Calculated properties

Q: What does DFT-HSE06 give for a neutral Au vacancy in CsRbAuP in Amm2 (32-atom cell, from the pure elements) (remark: doubtful: it includes the strain energy of another functional's geometry)?
A: The formation energy is 2.14 eV.